crystal; space group; system; method; remark; equilibrium activation energy Q for diffusion via Ta vacancies in the Ta-rich limit, measured from its lowest-energy site [eV]; activation energy for Ta-vacancy-mediated diffusion at equilibrium under N-rich conditions, referenced to the most stable site [eV]
TaN; P-62m; Li solute, rich limits set by the pure elements or spontaneous vacancies, ignoring other compounds; r2SCAN; "this method missed its lab check; may not be converged with the cell's size; this route is in doubt"; 7.42; 4.72